r2SCAN meta-GGA predicts that Ti4Pb2C3 (P-3m1, No. 164) has a net magnetization of 0.00 Bohr magnetons per atom.

r²SCAN+rVV10 predicts that Cs2RbMg2Cl7 (I4/mmm, No. 139) has an incompressibility of 29 GPa.

r2SCAN meta-GGA gives SrB2C2(101) surface (I4/mcm, No. 140) an E_surf of 1.23 J/m2.

r2SCAN meta-GGA gives Co4Pt20BP3(100) surface (P4/mmm, No. 123) (slab: large) a ΔE_ads(H2O) at the r²SCAN level of -0.58 eV, a ΔE_ads(NH3) at the r²SCAN level of -1.05 eV and a ΔE_ad(H2O) − ΔE_ad(NH3) from DFT with r²SCAN of 0.47 eV.

HSE06 hybrid DFT predicts that LiGaZrSn2Ta2O13 (C2221, No. 20) has an average volume per atom of 11.4 Å3/atom.

r2SCAN meta-GGA gives a neutral O vacancy in ScTi2VO6 (R3) a net magnetic moment of the vacancy supercell relative to the pristine supercell of 0.00 μ_B.

r2SCAN meta-GGA predicts that ZnNb4S8 (P63/mmc) has a modulus of elasticity in shear of 44 GPa and a Young's modulus E of 111 GPa.

the study of adsorption in HSE06+D4 (starting from r²SCAN's structures) gives Nb3Cu(001) surface (P4/nmm, No. 129) a HSE06-D4 E_ad of O of -1.49 eV.

r2SCAN meta-GGA predicts that Cd2Zr3O8 (C2/m, No. 12) has a modulus of elasticity in shear of 36 GPa and a Young's modulus E of 99 GPa.

HSE06 hybrid DFT predicts that CsVN2 (Fd-3m, No. 227) has a calculated direct band gap of 1.28 eV and a calculated E_g^SOC of 1.26 eV.

r2SCAN meta-GGA gives NaWO3 (Pnma, No. 62) an incompressibility of 144 GPa.

r2SCAN meta-GGA gives Sc3GeS2(11-20) surface (P6322, No. 182) a non-dissociative NH3 adsorption energy with the r2SCAN functional of -1.26 eV.